In5Al2GaTe8 [C2] was studied in optB86b-vdW (remark: doubtful: it includes the strain energy of another functional's geometry), where its heat of formation equals -0.3 eV per atom.